Calculated properties

DFT (PBEsol) gives Cr<sub>3</sub>Fe(0001) surface (R-3m) (4.0 Å thin film) a mean distance to the closest neighbouring atom of 2.170 Å, an extent of the slab's atomic coordinates along the surface normal of 3.035 Å and a minimum distance between any two atoms of 2.065 Å. DFT (PBEsol) predicts that the (001) surface of NiAu8 (I4/mmm) (8.0 Å film) has a mean distance to the closest neighbouring atom of 2.739 Å, an extent of the slab's atomic coordinates along the surface normal of 5.999 Å and a minimum distance between any two atoms of 2.643 Å. DFT (PBEsol) gives Cu<sub>2</sub>Sb<sub>3</sub>(10-11) surface (R-3c) (11.2 Å thin film) a mean distance to the closest neighbouring atom of 2.537 Å, an extent of the slab's atomic coordinates along the surface normal of 9.386 Å and a minimum distance between any two atoms of 2.480 Å. DFT (r2SCAN) predicts that Co<sub>4</sub>Sb<sub>2</sub>Sc(100) surface (P4<sub>2</sub>/mnm) (10.9 Å thin film) has a mean distance to the closest neighbouring atom of 2.449 Å, an extent of the slab's atomic coordinates along the surface normal of 10.91 Å and a minimum distance between any two atoms of 2.272 Å. DFT (r2SCAN) predicts that CaScSe<sub>2</sub>(11-20) surface (R-3m) (5.9 Å thin film) has a mean distance to the closest neighbouring atom of 2.717 Å, an extent of the slab's atomic coordinates along the surface normal of 4.097 Å and a minimum distance between any two atoms of 2.622 Å. DFT (r2SCAN) gives the (100) surface of Sc2Se (Pnma) (7.2 Å film) a mean distance to the closest neighbouring atom of 2.709 Å, an extent of the slab's atomic coordinates along the surface normal of 6.213 Å and a minimum distance between any two atoms of 2.661 Å. DFT (PBEsol) predicts that a (11-20) film of Ni2AgIn2 (about 9 Å thick, with Co for the outermost Ag) has a mean distance to the closest neighbouring atom of 2.507 Å, a thickness d from the bottommost to the topmost atom of 6.868 Å and a d<sub>NN</sub> between a substituted site and the rest of the film of 2.359 Å. hybrid DFT (HSE06) gives the (100) surface of SrZn2As2 (I4/mmm) (8.0 Å film) a mean distance to the closest neighbouring atom of 2.589 Å, an extent of the slab's atomic coordinates along the surface normal of 6.632 Å and a minimum distance between any two atoms of 2.398 Å. DFT (r2SCAN) gives GeO<sub>4</sub>Rh(100) surface (Cmmm) (12.6 Å thin film) a mean distance to the closest neighbouring atom of 1.888 Å, an extent of the slab's atomic coordinates along the surface normal of 12.10 Å and a minimum distance between any two atoms of 1.767 Å. DFT (PBEsol) gives AuCaGaIn(100) surface (C2/m) (5.2 Å thin film) a mean distance to the closest neighbouring atom of 2.784 Å, an extent of the slab's atomic coordinates along the surface normal of 3.545 Å and a minimum distance between any two atoms of 2.615 Å. DFT (PBEsol) predicts that a film with its surfaces parallel to the (001) planes of Sc<sub>3</sub>Se (thickness ≈ 8 Å, In substituted for the outermost Sc) has a mean distance to the closest neighbouring atom of 2.790 Å, a thickness d from the bottommost to the topmost atom of 7.918 Å and a d<sub>NN</sub> between a substituted site and the rest of the film of 3.117 Å. DFT (PBEsol) predicts that a film with its surfaces parallel to the (110) planes of LaNi<sub>3</sub>Zn<sub>2</sub> (ca. 12 Å thick, in the ordered crystal's own setting, outermost Ni sites occupied by Co) has a mean distance to the closest neighbouring atom of 2.421 Å, a thickness d from the bottommost to the topmost atom of 10.55 Å and a d<sub>NN</sub> between a substituted site and the rest of the film of 2.210 Å. DFT (PBEsol) gives CaRhSi(100) surface (P4/nmm) (4.1 Å thin film) a mean distance to the closest neighbouring atom of 2.488 Å, an extent of the slab's atomic coordinates along the surface normal of 2.215 Å and a minimum distance between any two atoms of 2.314 Å. DFT (r2SCAN) gives Al<sub>2</sub>B<sub>2</sub>P<sub>3</sub>Sb(11-20) surface (R3m) (3.7 Å thin film) a mean distance to the closest neighbouring atom of 2.083 Å, an extent of the slab's atomic coordinates along the surface normal of 2.369 Å and a minimum distance between any two atoms of 1.863 Å. DFT (r2SCAN) gives IrSiZr(100) surface (Pnma) (13.0 Å thin film) a mean distance to the closest neighbouring atom of 2.523 Å, an extent of the slab's atomic coordinates along the surface normal of 12.80 Å and a minimum distance between any two atoms of 2.304 Å. DFT (r2SCAN) gives BiMg<sub>5</sub>Rh<sub>6</sub>(010) surface (Cmmm) (19.8 Å thin film) a mean distance to the closest neighbouring atom of 2.673 Å, an extent of the slab's atomic coordinates along the surface normal of 18.04 Å and a minimum distance between any two atoms of 2.621 Å. DFT (PBEsol) predicts that a film with its surfaces parallel to the (010) planes of Hf<sub>2</sub>S<sub>3</sub> (thickness ≈ 11 Å, Te substituted for the outermost S) has a mean distance to the closest neighbouring atom of 2.521 Å, a thickness d from the bottommost to the topmost atom of 9.870 Å and a d<sub>NN</sub> between a substituted site and the rest of the film of 2.731 Å. DFT (PBEsol) gives a (100) film of Ni2AgSn (about 9 Å thick ({0001} on the underlying hexagonal axes), with Sb for the outermost Sn) a mean distance to the closest neighbouring atom of 2.553 Å, a thickness d from the bottommost to the topmost atom of 7.268 Å and a d<sub>NN</sub> between a substituted site and the rest of the film of 2.592 Å. r2SCAN+rVV10 gives a sheet of W2SeTe3 (Pmc21) (2 layers) a mean distance to the closest neighbouring atom of 2.628 Å, a thickness d from the bottommost to the topmost atom of 10.73 Å and a mean interlayer spacing ⟨d⟩ of 7.049 Å. r2SCAN+rVV10 gives a sheet of ZrTi2Te6 (P-31m) (2 layers) a mean distance to the closest neighbouring atom of 2.797 Å, a thickness d from the bottommost to the topmost atom of 10.18 Å and a mean interlayer spacing ⟨d⟩ of 6.721 Å. DFT (r2SCAN) predicts that GaPdY<sub>2</sub>(110) surface (Fm-3m) (12.4 Å thin film) has a mean distance to the closest neighbouring atom of 2.902 Å, an extent of the slab's atomic coordinates along the surface normal of 10.21 Å and a minimum distance between any two atoms of 2.797 Å. hybrid DFT (HSE06) gives MoO<sub>4</sub>Sr(100) surface (Cmcm) (7.6 Å thin film) a mean distance to the closest neighbouring atom of 1.876 Å, an extent of the slab's atomic coordinates along the surface normal of 6.417 Å and a minimum distance between any two atoms of 1.724 Å. DFT (r2SCAN) predicts that In<sub>3</sub>Sc<sub>2</sub>(100) surface (P4/m) (17.7 Å thin film) has a mean distance to the closest neighbouring atom of 3.050 Å, an extent of the slab's atomic coordinates along the surface normal of 16.96 Å and a minimum distance between any two atoms of 2.979 Å. DFT (r2SCAN) predicts that Au<sub>3</sub>SbSn<sub>2</sub>(110) surface (C2/c) (13.1 Å thin film) has a mean distance to the closest neighbouring atom of 2.735 Å, an extent of the slab's atomic coordinates along the surface normal of 11.44 Å and a minimum distance between any two atoms of 2.653 Å.